P-3m1 Pr<sub>2</sub>O<sub>2</sub>S(0001) covered by Fm-3m Pt(111), coincidence cell 4 by r2SCAN+rVV10 -> shortest distance across 2.11 Å, interface dipole 1.09 eV